rhodium monosilicide (No. 62), Ag diffusing interstitially, short axis b, intermediate axis a, long axis c | optB86b-vdW on r2SCAN geometries (remark: not checked against measurements) | energy barrier for migration parallel to [010]: 0.82 eV | activation energy for migration within the (100) plane: 1.45 eV | activation energy for migration in three dimensions: 1.65 eV | transition-state solution energy of Ag, highest saddle, vs. elemental bulk Ag: 4.64 eV | E_int − E_min, with E_int for the true interstitial and E_min for the lowest-energy form, on a host site: 0.82 eV | diffusion barrier between interstitial sites, excluding paths that rest on a host atom's site: 1.85 eV
cleavage of the Si–Si bond in the Si cluster model SiH2(SiH3)-SiH3 by aqueous F⁻, etchant at 1 mol/L, no additional explicit waters, associative path | DLPNO-CCSD(T)/CBS//B3LYP-D4 plus ωB97M-V/SMD solvation (remark: this method missed its lab check; no saddle was found, so a constrained structure stands in for it; with so few waters the separated reactants lie too high, so the etchant seems too reactive) | G(TS1) − G(separated reactants) for Si–F formation at 25 °C: 7.1 kJ/mol | ΔG(TS2, Si–Si cleavage) vs. separated reactants at 25 °C: 28.3 kJ/mol
amorphous In-Ga-Zn oxide (In:Ga:Zn = 1:1:4), Zn atom (bonded to 4 O; 2.64 Å from the defect) at interstitial H (charge -1; as a hydroxyl; nearest metals Zn at 2.4 Å, Ga at 2.6 Å, Zn at 2.6 Å, Ga at 2.7 Å and Zn at 2.8 Å) | r2SCAN meta-GGA (remark: not checked against measurements; a learned potential made the glass; the structure isn't a minimum in HSE06; it may ionize in a larger cell; metals trap two of the electrons, and in HSE06 such forms are almost never as stable as charge +1; includes a lasting rearrangement of the glass; without the cell's charged background, about 0.2 eV higher per unit of positive charge; with the core hole its sign may differ) | initial-state zinc 1s core-electron binding energy minus its mean value in the film without defects: 0.20 eV | Zn 1s binding energy shift without final-state effects, relative to the same atom in the absence of the defect: 0.67 eV
bare m-HfO2(001) surface, C atom (bonded to 3 H and Si; one of 3 alike) of intact adsorbed SiMe4, adsorbed at a surface density of 0.95 × 10¹⁴ per cm² | HSE06 ΔSCF on r2SCAN+rVV10 geometries (remark: not checked against measurements; the surface is metastable, as it has a lower form) | core-level C 1s binding-energy shift (relative to C bonded to 3 H and Si in gaseous SiMe4): -0.05 eV
P-doped amorphous SiO2 (PSG) with eight Si atoms for every P atom (simulation cell Si32P4O74), reaction Si-O + H2S → Si-SH + H-O of one molecule with one Si-O bond, one scissile bond of 1.63 Å selected for a low-lying transition state, with 4 O around the target Si and 2 Si around the leaving O, whose other bond is at 127° to it | r2SCAN+rVV10 (remark: the glass is a bond-switching model) | ZPE(pre-reaction complex) − ZPE(free molecule) − ZPE(empty glass): 0.07 eV | change in zero-point energy from the isolated gas molecule and empty glass to the transition state: -0.01 eV | ZPE correction to the reaction energy (from the gas-phase molecule and pristine glass): 0.14 eV
near-interface V_Si in a SiO2/Si0.75Ge0.25(110) stack (Si0.75Ge0.25 strained to Si), depth in Si0.75Ge0.25 = 0.8 Å relative to interface 1, first-shell neighbours 1×O, 3×Si | TASK (remark: one site in one model; includes a wider rearrangement of the stack; a charge may be bound only by the small cell; the same calculation in HSE06 missed its lab check) | energy of the 0/-1 transition level relative to the valence-band edge of Si0.75Ge0.25: 0.27 eV
wurtzite ZnO(0001) film sandwiched between N-terminated VN(111) electrodes under short-circuit conditions, thickness 8 cation planes, B1-VN strained in plane to the ferroelectric, atomically sharp interfaces, monodomain | r2SCAN+rVV10 (remark: this method missed its lab check; an electrode reconstructed; a band edge is near the Fermi level in r2SCAN+rVV10, so carriers may spill into the film; includes any change in the interface's bonding) | Φ_n(P away from electrode) − Φ_n(P toward electrode): 0.74 eV | λ_eff: 0.041 angstrom
6-layer stack of BN in Ab Bc Ca Bc Ca Bc stacking, stacking notation starts at the bottom, capitals mark anions | rev-vdW-DF2 with spin-orbit coupling (remark: not checked against measurements) | fraction of the VBM state localized on layer 6 from the bottom: 0.00 % | E_C(M) − E_vac,top: -1.770 eV | projected weight of the lowest-energy conduction band state on layer 1 from the bottom: 5 % | projected weight of the lowest-energy conduction band state on layer 2 from the bottom: 16 % | projected weight of the lowest-energy conduction band state on layer 3 from the bottom: 46 % | projected weight of the lowest-energy conduction band state on layer 4 from the bottom: 20 %
slab of Si(110) whose top-layer atoms are each capped with one H, etch step H2O2(g) → H2O (near the surface, with no covalent bond to it) + O (on the site's own Si and its neighbour H), with the surface's Si-H (the named bond) parted (the first reaction of H2O2 near the Si-H end group's bond of (*Si)(*SiH)2SiH), supercell cross-section 1.25 nm² | HSE06-D3(BJ)//r2SCAN+rVV10 (remark: not checked against measurements) | reactant adsorption energy (negative if bound): -0.18 eV | reaction energy from separated reactants to product: -4.43 eV
GaAlAs2 (P-4m2) with Mg on 12.5% of the Al sites (1.4×10²¹ cm⁻³), ordered alloy, periodic array of neutral dopants, at the undoped r2SCAN lattice, no spin-orbit coupling | LAK on r2SCAN geometries (remark: not checked against measurements) | penetration of the Fermi level into the valence band of the impurity-free host with as many holes in a uniform negative background: 0.284 eV
the reaction Ir(hfac)(CO)2(g) + 9/2 CH3CH2OH(g) → Ir(s) + 9/2 CH3CHO(g) + 3/2 C2H2(g) + 4 CO(g) + 1/2 H2(g) + 6 HF(g), hfac: hexafluoroacetylacetonate | ωB97M-V with measured sublimation enthalpies (remark: this method missed its lab check) | reaction enthalpy at 298 K: 5.27 eV
aqueous-phase scission of the Si-O linkage by F⁻ in the Si(CH3)(OH)2-OSiH3 cluster representing a low-κ organosilicate dielectric, associative pathway, 6 additional explicit waters, etchant concentration 1 mol/L | ωB97M-V/SMD//B3LYP-D4 (remark: this method missed its lab check; the change with temperature is unreliable) | maximum Gibbs energy rise from the reactants or any minimum to a later transition state at 80 °C: 68.6 kJ/mol | log₁₀(k_TST/s⁻¹) per bond (80 °C, [etchant] = 1 M): 2.7
gas-phase reaction Hf(CH3)2Cp2 + SiH3OSiOSiH3 → Hf(Si(CH3)(OSiH3)2)(CH3)Cp2, second reactant: a molecular model of a twofold Si, which is a silylene; surface modeled: silica | ωB97X-D3(BJ) | length of the first reactant's hafnium–carbon bond undergoing reaction: 2.25 angstrom | Hf-C Mayer BO (reacting bond, reactant 1): 1.07 | Hirshfeld charge q_Hf in reactant 1: 0.53 e
amorphous InGaO_x (In/Ga = 1/5), Ga atom (bonded to 5 O at 1.89 to 2.07 Å), pristine, quenched model 7 | HSE06 on r2SCAN geometries (remark: such values missed their lab check; a learned potential made the glass; the sign means little, as η is near 1) | ⁷¹Ga C_Q: 10.6 MHz
iridium(IV) oxide (No. 136), Na diffusion via vacancies, at an Ir lattice site with a paired Ir vacancy, rich limits bounded by the pure elements or by spontaneously forming vacancies, no competing compounds included | optB86b-vdW on r2SCAN geometries (remark: the same calculation in r2SCAN missed its lab check; a structure wasn't relaxed in its final electronic state; a saddle isn't fully relaxed; diffusion in real samples may be far faster) | E_a for diffusion, equilibrium c_v, Ir-rich: 6.89 eV | E_a for diffusion, equilibrium c_v, O-rich: 4.05 eV
alpha-aluminum(III) oxide, Ga(Al)–F(O), charge 0, spin 1/2, about C1 symmetry, nucleus: O with 3 Al at 1.82 to 1.94 Å and 1 Ga at 1.93 Å, 1.93 Å from the atom with the most spin | HSE06 hybrid DFT (remark: this charge is never the stable one) | l = 1 component of the spin population in the atom's PAW sphere: 0.061 electrons
the reaction SiH4* + Cl* → SiH3* + HCl* on Si-terminated TaSi2(10-12) precovered with 9.2 Cl per nm², 1.53 nm² cell | rev-vdW-DF2 (remark: this method missed its lab check on clean surfaces' barriers; the surface itself rearranges; the layer rearranges into a higher form than its reference, and a lower one may exist; the layer has a lower arrangement that the search missed; the barrier may be too high, as the path starts above the reactants' lowest state; may include a further rebuilding of the surface; the layer is metastable; only an estimate, as no saddle converged) | transition-state energy relative to the separately adsorbed products: 2.83 eV
the gas-phase silylation SiH3N(CH3)2 + Si2Cl6 → CH3N(CH3)SiH2SiCl3 + SiHCl3 | transition-state theory with Eckart tunneling on r2SCAN-D4//ωB97X-D3(BJ) (remark: not checked against measurements) | log10 k_HPL at 100 °C (k in cm³/molecule/s): -42.9 | log10 k_HPL at 200 °C (k in cm³/molecule/s): -37.1 | log10 k_HPL at 300 °C (k in cm³/molecule/s): -33.3 | log10 k_HPL at 400 °C (k in cm³/molecule/s): -30.6
Aurivillius-phase SrBi2Ta2O9 (Cmc21), Si on Bi's site, with the pure elements as reservoirs | HSE06 hybrid DFT (remark: not checked against measurements) | defect formation energy E^f for a mid-gap Fermi level: -3.91 eV | most stable charge state with the Fermi level at midgap: 1 e | E_form at the VBM (q = +1): -5.79 eV
the gas-phase protolysis Al(C2H5)(OH)2 + H2O → Al(OH)3 + C2H6 | transition-state theory with Eckart tunneling on r2SCAN-D4//ωB97X-D3(BJ) (remark: the same calculation in ωB97M-V missed its lab check on rates) | log10 k_HPL at 100 °C (k in cm³/molecule/s): -10.7 | log10 k_HPL at 200 °C (k in cm³/molecule/s): -11.2 | log10 k_HPL at 300 °C (k in cm³/molecule/s): -11.5 | log10 k_HPL at 400 °C (k in cm³/molecule/s): -11.7
indium gallium zinc oxide (No. 10), Zn(Ga)–Si(Ga), ordered-cation model, N↑ − N↓ equivalent to 1 μB at q = +1 and 0 μB at q = 0 | HISS | generalised configuration coordinate offset ΔQ between the +1 and 0 charge states: 3.27 amu^½ Å | peak atomic displacement for the +1/0 charge-state pair: 0.18 angstrom
rearrangement cyclo[CH(CH3)CH2N(CH3)2SiHO]* → SiHOCH(CH2N(CH3)2)(CH3)* on Ni (111) | RPBE//rev-vdW-DF2 (remark: not checked against measurements) | ΔE_rxn (species adsorbed separately): 0.59 eV
trigonal tellurium, K(i) defect | r2SCAN+rVV10 with HSE06 band edges + a hydrogenic model with r2SCAN's band mass (remark: an unsure finite-size correction; a lower state may be missing; spin-orbit coupling matters here, and is left out; this method missed its lab check) | (0/1+) thermodynamic transition level above the valence band edge: 0.61 eV | (0/1+) thermodynamic transition level below the conduction band edge: 0.00 eV
Si diffusion along the Σ7 (321)[-111] symmetric tilt grain boundary in bcc Mo | r2SCAN meta-GGA (remark: this method missed its lab check) | Si–V pair migration energy along [-111] (Mo sites): 1.77 eV | Si–V pair migration energy along [1-45] (Mo sites): 2.70 eV | silicon interstitial or interstitialcy migration barrier in the [-111] direction: 0.34 eV | silicon interstitial or interstitialcy migration barrier in the [1-45] direction: 3.14 eV